Computed values

* elementary step Ir(CH2CHCH2)* + O* → Ir(CH2CCH2)* + OH* on Ir(111): harmonic transition-state theory on optB88-vdW//rev-vdW-DF2 (remark: the same calculation in rev-vdW-DF2 missed its lab check on barriers) log10 of the forward rate constant in s⁻¹ at 200 °C, per site at unit coverages -5.2, log10 of the forward rate constant in s⁻¹ at 300 °C, per site at unit coverages -2.2, log10 of the forward rate constant in s⁻¹ at 400 °C, per site at unit coverages 0.0, log10 k_b (s⁻¹ per site, unit coverages) at 300 °C 4.1
* the reaction Me-amd* + HI* → HMe-amd* + I* on Ru(0001), HMe-amd: N,N'-dimethylacetamidine, Me-amd: N,N'-dimethylacetamidinate: harmonic transition-state theory on rev-vdW-DF2 (remark: this method missed its lab check on barriers) log10 of the forward rate constant in s⁻¹ at 200 °C, per site at unit coverages 9.8, log10 of the forward rate constant in s⁻¹ at 300 °C, per site at unit coverages 10.1, log10 of the forward rate constant in s⁻¹ at 400 °C, per site at unit coverages 10.2, log10 k_b (s⁻¹ per site, unit coverages) at 300 °C -4.5
* MoO2Cl2* → MoO2Cl* + Cl* on Mo(110) precovered with 6.2 O/nm², supercell area of 1.12 nm²: harmonic transition-state theory on r2SCAN+rVV10//rev-vdW-DF2 (remark: the same calculation in rev-vdW-DF2 missed its lab check on clean surfaces' barriers; the layer rearranges into a higher form than its reference, and a lower one may exist; an adsorbed state may be short-lived; it may split as it lands; no saddle, and the path may rise further; may be too fast, as any rise to the separated fragments isn't counted) log10(k_1/s⁻¹), forward step, T = 200 °C 12.1, log10(k_1/s⁻¹), forward step, T = 300 °C 12.2, log10(k_1/s⁻¹), forward step, T = 400 °C 12.2
* the reaction C2H2* → CHC* + H* on Rh(111) precovered with 4.0 CH3C per nm², 1.01 nm² cell: harmonic transition-state theory on r2SCAN+rVV10//rev-vdW-DF2 (remark: the same calculation in rev-vdW-DF2 missed its lab check on clean surfaces' barriers; the slab's lower magnetic state isn't used) log10(k_1/s⁻¹), forward step, T = 200 °C 5.0, log10(k_1/s⁻¹), forward step, T = 300 °C 6.6, log10(k_1/s⁻¹), forward step, T = 400 °C 7.7, log10 k_b (s⁻¹ per site, unit coverages) at 300 °C 6.9